Calculated properties

At the r2SCAN on r2SCAN+rVV10 geometries level, a C atom (in C4F6; bonded to 2 F and C, and to C of the surface) of reacted hexafluorobutadiene (turned into C5H3F6 (with CH3 from the slab, on Si)) on α-cristobalite SiO2 (101) with a trimethylsiloxy grafting density of 2.4 nm⁻² and a surface OH density of 2.4 nm⁻² (coverage 0.61 per nm²) (remark: one of several forms of this termination; other products may be lower) shows a Bader charge of C (ground state) of 1.09 e, a Bader charge of C (with the core hole, counting its charge) of 0.16 e and an adsorbate's gain of Bader electrons with the core hole (which overstates the charge transfer) of 0.63.